monoclinic Tl2HgMnCl6 (C2/m, monoclinic) | r2SCAN+U+rVV10 shifted to the HSE06 gap | nb(589 nm): 2.11 | index of refraction at 589 nm for light polarized 15° from the c-axis: 2.14 | refractive index for 589 nm light polarised at an angle of 21° to the a-axis: 2.16
Ruddlesden–Popper Li2SrNb2O7 (I4/mmm, tetragonal) | r2SCAN shifted to the HSE06 gap | ordinary refractive index at 589 nm: 2.17 | real part of the refractive index for E ∥ c at 589 nm: 2.18
monoclinic PbAl2GeO6 (C2/c, monoclinic) | r2SCAN shifted to the HSE06 gap+SOC | refractive index n for 589 nm light polarised nearly normal to the b–c plane: 1.84 | nb(589 nm): 1.85 | index of refraction at 589 nm for light polarized 9° from the c-axis: 1.92
Cs5PuO6 (C2/m) | r2SCAN shifted to the HSE06 gap | index of refraction for a-polarized light (589 nm): 1.97 | nb(589 nm): 1.98 | RI (λ = 589 nm, ⊥ ab plane): 2.00
monoclinic HgGe(PO4)2 (C2/m, monoclinic) | r2SCAN shifted to the HSE06 gap | nb(589 nm): 1.68 | index of refraction at 589 nm for light polarized 24° from the c-axis: 1.72 | refractive index for 589 nm light polarised at an angle of 31° to the a-axis: 1.78
monoclinic KYBeF6 (P21/m, monoclinic) | r2SCAN shifted to the HSE06 gap | refractive index for 589 nm light polarised at an angle of 54° to the a-axis: 1.44 | index of refraction at 589 nm for light polarized 31° from the c-axis: 1.45 | nb(589 nm): 1.45
tetragonal FrNa2SbS4 (I-42m, tetragonal) | r2SCAN+rVV10 shifted to the HSE06 gap | ordinary refractive index at 589 nm: 2.08 | real part of the refractive index for E ∥ c at 589 nm: 2.06
monoclinic CeCuBr6 (C2/m, monoclinic) | r2SCAN+rVV10 shifted to the HSE06 gap | refractive index for 589 nm light polarised at an angle of 12° to the a-axis: 2.27 | refractive index at 589 nm for light polarized at 25° to b: 2.84 | index of refraction at 589 nm for light polarized 29° from the c-axis: 3.07
monoclinic CaPu2Cl8 (C2/m, monoclinic) | r2SCAN+rVV10 shifted to the HSE06 gap | index of refraction at 589 nm for light polarized 38° from the c-axis: 1.77 | refractive index for 589 nm light polarised at an angle of 39° to the a-axis: 1.82 | nb(589 nm): 1.86
tetragonal PbAc2S4 (I-42d, tetragonal) | r2SCAN+rVV10 shifted to the HSE06 gap | ordinary refractive index at 589 nm: 2.93 | real part of the refractive index for E ∥ c at 589 nm: 2.88
rhombohedral RbNa2AlH6 (R3, rhombohedral) | r2SCAN shifted to the HSE06 gap | ordinary refractive index at 589 nm: 1.74 | real part of the refractive index for E ∥ c at 589 nm: 1.72
tetragonal Mg14CoAlO16 (P4/mmm, tetragonal) | r2SCAN+U shifted to the HSE06 gap | ordinary refractive index at 589 nm: 1.77 | real part of the refractive index for E ∥ c at 589 nm: 1.78
triclinic SrZnCr(PO4)2 (P-1, triclinic) | r2SCAN+U shifted to the HSE06 gap | refractive index at 589 nm for light polarized at 29° to b: 1.73 | index of refraction at 589 nm for light polarized 28° from the c-axis: 1.74 | refractive index for 589 nm light polarised at an angle of 40° to the a-axis: 1.76
monoclinic Co(SO4)2 (C2/m, monoclinic) | r2SCAN+U+rVV10 shifted to the HSE06 gap | nb(589 nm): 1.77 | refractive index for 589 nm light polarised at an angle of 32° to the a-axis: 2.47 | index of refraction at 589 nm for light polarized 41° from the c-axis: 3.65
KLiBaF4 (Cmcm) | r2SCAN shifted to the HSE06 gap | index of refraction for a-polarized light (589 nm): 1.49 | nb(589 nm): 1.50 | real part of the refractive index for E ∥ c at 589 nm: 1.49
monoclinic KGaCr2O8 (C2/m, monoclinic) | r2SCAN shifted to the HSE06 gap | refractive index n for 589 nm light polarised nearly normal to the b–c plane: 2.04 | nb(589 nm): 2.09 | index of refraction at 589 nm for light polarized 9° from the c-axis: 2.09
tetragonal KNa2NiO2 (I4/mmm, tetragonal) | r2SCAN shifted to the HSE06 gap | ordinary refractive index at 589 nm: 1.82 | real part of the refractive index for E ∥ c at 589 nm: 1.88
demicheleite-(I) (bismuth sulfoiodide) (Pnma, orthorhombic) | r2SCAN+rVV10 shifted to the HSE06 gap | index of refraction for a-polarized light (589 nm): 3.12 | nb(589 nm): 3.67 | real part of the refractive index for E ∥ c at 589 nm: 3.44
Tb4N2Se3 (C2/m) | r2SCAN shifted to the HSE06 gap | index of refraction at 589 nm for light polarized 61° from the c-axis: 2.59 | refractive index for 589 nm light polarised at an angle of 21° to the a-axis: 2.71 | nb(589 nm): 2.71
CeNpS4 (P4/mmm) | r2SCAN shifted to the HSE06 gap | ordinary refractive index at 589 nm: 4.34 | real part of the refractive index for E ∥ c at 589 nm: 4.58
monoclinic Ca2AsPO7 (Cm, monoclinic) | r2SCAN shifted to the HSE06 gap | index of refraction at 589 nm for light polarized 23° from the c-axis: 1.64 | refractive index for 589 nm light polarised at an angle of 34° to the a-axis: 1.67 | nb(589 nm): 1.67
monoclinic BaSr2Al2P4 (C2/m, monoclinic) | r2SCAN+rVV10 shifted to the HSE06 gap | nb(589 nm): 2.99 | index of refraction at 589 nm for light polarized 12° from the c-axis: 3.00 | refractive index for 589 nm light polarised at an angle of 18° to the a-axis: 3.21
rhombohedral ZnMnSn2O6 (R3, rhombohedral) | r2SCAN+U shifted to the HSE06 gap | ordinary refractive index at 589 nm: 2.05 | real part of the refractive index for E ∥ c at 589 nm: 2.00
orthorhombic BaV2O5 (Pmmn, orthorhombic) | r2SCAN+U shifted to the HSE06 gap | index of refraction for a-polarized light (589 nm): 1.99 | nb(589 nm): 2.00 | real part of the refractive index for E ∥ c at 589 nm: 2.11
triclinic C8H10ClN3O (P-1, triclinic) | r2SCAN+rVV10 shifted to the HSE06 gap | refractive index at 589 nm for light polarized at 43° to b: 1.55 | refractive index at 589 nm for light polarized at 48° to b: 1.88 | refractive index for 589 nm light polarised at an angle of 34° to the a-axis: 2.09
C14H18F2N6O6 (P-1) | r2SCAN+rVV10 shifted to the HSE06 gap | refractive index at 589 nm for light polarized at 21° to b: 1.47 | index of refraction at 589 nm for light polarized 25° from the c-axis: 1.74 | refractive index for 589 nm light polarised at an angle of 40° to the a-axis: 1.93
monoclinic Li3YPu2S6 (C2/m, monoclinic) | r2SCAN shifted to the HSE06 gap | RI (λ = 589 nm, ⊥ ab plane): 2.30 | index of refraction for a-polarized light (589 nm): 2.54 | nb(589 nm): 2.60
monoclinic Rb3NpS4 (P2/c, monoclinic) | r2SCAN+rVV10 shifted to the HSE06 gap | real part of the refractive index for E ∥ c at 589 nm: 1.38 | nb(589 nm): 2.70 | refractive index along a* (λ = 589 nm): 2.63
monoclinic Ga3AsS3 (Cm, monoclinic) | r2SCAN shifted to the HSE06 gap | refractive index for 589 nm light polarised at an angle of 25° to the a-axis: 2.72 | index of refraction at 589 nm for light polarized 34° from the c-axis: 2.73 | nb(589 nm): 2.75
hexagonal RbScSe2 (P63/mmc, hexagonal) | r2SCAN+rVV10 shifted to the HSE06 gap | ordinary refractive index at 589 nm: 2.64 | real part of the refractive index for E ∥ c at 589 nm: 2.42
monoclinic C7H6N4NiS2 (P21/c, monoclinic) | r2SCAN+rVV10 shifted to the HSE06 gap | refractive index n for 589 nm light polarised nearly normal to the b–c plane: 1.77 | index of refraction at 589 nm for light polarized 4° from the c-axis: 1.85 | nb(589 nm): 2.03
C18H26Mo4N6O14 (P-1) | r2SCAN+rVV10 shifted to the HSE06 gap | refractive index for 589 nm light polarised at an angle of 28° to the a-axis: 1.83 | refractive index at 589 nm for light polarized at 39° to b: 1.90 | index of refraction at 589 nm for light polarized 31° from the c-axis: 1.99